With GGA-PBEsol, we obtain for LiVPtZn (F-43m) a V/N of 13.1 Å^3/atom.
Calculations on O10P3Sn2 (Cm) with GGA-PBEsol yield a V/N of 12.8 Å^3/atom.